Computed values

1. alpha-quartz silicon dioxide (P3₂21), Be replacing Si, charge -1, spin 1/2, about C1 symmetry, nucleus: Be with 4 O at 1.55 to 1.65 Å, part of the defect, 1.65 Å from the atom with the most spin: DD-PBE0 on HSE06 geometries isotropic ⁹Be hyperfine coupling a 4.81 MHz, axial ⁹Be hyperfine coupling b (A∥ = a + 2b) 1.01 MHz, quadrupole coupling eQVzz/h of ⁹Be 0.92 MHz, net spin on the atom (in its Voronoi cell) -0.014 electrons
2. AB-type thermal ALD of Rh on Rh(211) (A = CpRh(CO)2, B = H₂O), doses: 10 Pa for 2 s then 100 Pa for 10 s, with 5 s purges: a mean-field microkinetic model on rev-vdW-DF2 (worse than guessing on published processes) (remark: this model missed its lab check; every site acts as a step edge in the model; the precursor already loosens a ligand as it lands; the model has no sink for the precursor's carbon, so any that stays limits growth; no sign that the precursor is stable; rests on which adsorbates are assumed to crowd each other; the precursor may go on decomposing, so the real window may end far lower; the film may be impure) highest temperature of the ALD window (scanned from 50 to 400 °C) 400 °C
3. gaseous GeMe3(OCH2CF3), name: trimethyl(2,2,2-trifluoroethoxy)germane: ωB97M-V without VV10//ωB97X-D3(BJ) (remark: not checked against measurements) mean static electronic polarizability 14.6 Å³
4. Si(100)-(2×1), with one Cl on each dimer atom, GeH4 adsorbed, 1.18 nm² cell: ωB97M-V//r2SCAN+rVV10 (remark: not checked against measurements) molecular adsorption energy (negative if bound) -0.16 eV
5. amorphous InGaZnO4 of low density (5.24 g/cm³), Zn atom (neighbours O at 1.89, 1.95, 1.95 and 2.27 Å; nearest metal Ga at 2.85 Å), defect-free, quenched sample 7: HSE06 ΔSCF on r2SCAN geometries (remark: not checked against measurements; a learned potential made the glass) core-level Zn 2p binding-energy shift (relative to its element's mean in the defect-free film) 0.65 eV
6. gas-phase reaction Ni(CH2CHCH2)Cp → NiCp + CH2CHCH2: a collision-limit estimate on r2SCAN-D4//PBE0-D3(BJ) with Lindemann falloff (remark: not checked against measurements) log10 of an upper bound on the rate constant in s⁻¹ (300 °C, in 100 Pa of N2) -11.1
7. V_O with added H near the a-Al₂O₃/a-InGaZnO₄ interface, 2.0 Å from interface 1 on the amorphous Al₂O₃ side: HSE06 hybrid DFT (remark: one site in one model; not checked against measurements) binding energy (positive if bound) relative to a free H atom (charge +1 before and after) 3.59 eV
8. gas-phase dissociation GaH2(NEtMe) → GaH2 + NEtMe: B2GP-PLYP-D3(BJ)//ωB97X-D3(BJ) (remark: not checked against measurements) bond dissociation energy at 0 K 3.49 eV
9. c-boron nitride, interstitial H adjacent to C replacing B, charge +1, C3v symmetry, atom: the defect's C, with 1 H and 3 N as neighbours: r2SCAN meta-GGA single-atom (Einstein) wavenumber (stiffest axis, with all other atoms held) 999 cm-1, single-atom (Einstein) wavenumber (middle axis, with all other atoms held) 997 cm-1, single-atom (Einstein) wavenumber (softest axis, with all other atoms held) 772 cm-1
10. amorphous indium gallium zinc oxide with an atomic ratio of In:Ga:Zn = 3:1:2, In atom (bonded to 6 O; 2.57 Å from the defect) at an O vacancy (charge 0; the missing O was bonded to 3 In; nearest metals In at 1.3 Å, In at 1.9 Å, In at 2.6 Å, In at 3.6 Å and Zn at 3.8 Å): HSE06 on r2SCAN geometries (remark: such values missed their lab check, which had only other elements; a learned potential made the glass) quadrupole coupling C_Q of ¹¹⁵In -300 MHz
11. ionizing electron–molecule collision e + Sn(OH) → OH + Sn⁺ + 2e in the gas phase: B2GP-PLYP-D3(BJ)//ωB97X-D3(BJ) (remark: not checked against measurements) thermochemical threshold energy at 0 K 10.79 eV
12. AuAl2 (Fm-3m), jump of one host Al atom into a neighboring Al vacancy, 3.01 Å jump with fractional vector 0, 0, 0.5: RPBE (remark: not checked against measurements) energy barrier 0.88 eV
13. Pt(111) (clean surface), inhibitor layer of (dimethylamino)trimethylsilane (bound by SiMe3(NMe2) → SiC5H14N* + ½ H2), A = 1.67 nm², θ = 0.6 molecules nm⁻²: r2SCAN+rVV10 work function 4.70 eV
14. Cu(111) (clean surface), reaction Hf(MeCp)2Me(OMe) → Hf(MeCp)2(OMe)* + Me* (Hf(MeCp)2Me(OMe) = methoxo(methyl)bis(methylcyclopentadienyl)hafnium) at a full inhibitor layer of butanethiol (bound by BuSH → C4H9S* + ½ H2; 6.1 per nm²), less one molecule per cell,, in-plane cell area 1.48 nm², pressure of the gas 10 Pa: transition-state theory on r2SCAN+rVV10 (remark: not checked against measurements; a lower path may exist; a product has no bond to the surface, and might desorb; a surface atom is drawn up, over an unknown barrier; an unconfirmed saddle; the product can fall back, so it assumes a further step that takes 1 s; with estimated vibrations) log10 of the net rate per site in s⁻¹, ignoring competing reactions (150 °C) -33.8, log10 of the net rate per site in s⁻¹, ignoring competing reactions (250 °C) -28.5, log10 of the net rate per site in s⁻¹, ignoring competing reactions (350 °C) -26.2
15. H impurity at the (202̄1) symmetric tilt boundary with [12̄10] tilt axis in hexagonal close-packed Ru, Ru-site substitution, d = 0.8 Å from the GB plane, GB area per solute 0.72 nm²: r2SCAN meta-GGA (remark: this method missed its lab check; the solute relaxes over 1 Å off that site) segregation energy from an interstitial site in bulk Ru (negative if bound) 1.34 eV
16. amorphous HfO₂ with 6.7 OH/nm², reaction C5H13O3Si* + H2O → C5H14O3Si + OH* at a full inhibitor layer of trimethoxy(propyl)silane (bound by Si(nPr)(OMe)3 + H* → SiC5H13O2* + CH4O; 2.5 per nm²), in-plane cell area 1.19 nm², pressure of the gas 10 Pa: transition-state theory on optB88-vdW//r2SCAN+rVV10 (remark: r2SCAN+rVV10 missed its lab check on layers' densities and losses; one patch of a glass that a learned potential made) Arrhenius activation energy of the reaction from the adsorbed state (250 °C) 0.73 eV, log10 of the rate constant of the reaction from the adsorbed state in s⁻¹ (250 °C) 4.9, log10 of the reverse rate constant in s⁻¹ (250 °C) 9.9, Arrhenius activation energy of desorption of the gaseous product (250 °C) 1.03 eV, log10 of the rate constant of desorption of the gaseous product in s⁻¹ (250 °C) 11.2, log10 of the reaction probability per collision (250 °C) -6.3
17. gaseous SnH2Cl⁻, singlet, anion of: chlorodihydridotin: ωB97X-D3(BJ) zero-point energy 0.334 eV
18. gaseous MoF3Cl2⁺, singlet, cation of: dichlorotrifluoromolybdenum: ωB97X-D3(BJ) zero-point energy 0.296 eV, lowest harmonic wavenumber 64 cm-1, highest harmonic wavenumber 800 cm-1
19. SiCl₂CH₃ on Ni(111): r2SCAN+rVV10//rev-vdW-DF2 (remark: the same calculation in rev-vdW-DF2 missed its lab check) formation energy (against CH4(g), SiH4(g), HCl(g) and H2(g)) -3.22 eV
20. gaseous ZrI2: r2SCAN-D4//PBE0-D3(BJ) (remark: a ground state's spin is unsure) energy of the broken-symmetry singlet relative to the triplet 17.5 kJ/mol
21. antiparallel bilayer of PtSe2 on ZrS2 in AbC CbA stacking, bottom-up stacking notation, uppercase anions, strained into a commensurate 1×1 cell: HSE06-D3(BJ) on r2SCAN+rVV10 geometries (remark: not checked against measurements; sensitive to the layer spacing, which this method didn't relax) energy relative to AbC AcB stacking 128.71 meV per unit cell
22. perovskite LaScO3, (110) film at -2% biaxial strain, space group Pnma, pseudocubic axes a ≤ b: r2SCAN+rVV10 (remark: this method missed its lab check; r2SCAN+rVV10 missed a lab check of how strain shifts anatase's soft mode) soft-mode frequency along a 176 cm-1, soft-mode frequency along b 176 cm-1, soft-mode frequency along c 158 cm-1, soft-mode share of the ionic permittivity along a 0.28, soft-mode share of the ionic permittivity along b 0.28, soft-mode share of the ionic permittivity along c 0.56
23. alpha-aluminum oxide, interstitial N, +2 charge state, S = 1/2, symmetry close to C1: HSE06 hybrid DFT (remark: a lower, rearranged state exists) net spin on all the Al atoms 0.03 electrons, net spin on all the N atoms 0.68 electrons, net spin on all the O atoms 0.29 electrons
24. HfO2 on Si(001), Si atom (bonded to 1 H at 1.49 Å, 1 O at 1.64 Å and 2 Si at 2.32 to 2.33 Å; 0.6 Å into the Si from the interface) in a stack: PBEsol ΔSCF on HSE06 geometries (remark: atoms' shifts narrowly missed their lab check; one small model of the interface; the frozen core made Si's shifts 12% too large in test molecules) core-level Si 2p binding-energy shift (relative to the mean line inside the Si) 0.76 eV, initial-state part of the Si 2p shift (relative to the mean line inside the Si) 0.23 eV, final-state (screening) part of the Si 2p shift (relative to the mean line inside the Si) 0.53 eV